First-principles data

Crystal & Space group & Method & ΔE$_{mix}$ vs. Pm Sn$_5$Ge$_{11}$ and Pm Si$_5$Ge$_{11}$ [meV atom⁻¹] \\
\hline
Sn$_3$Si$_2$Ge$_{11}$ & Pm, #6 & GGA-PBEsol & 12.06 \\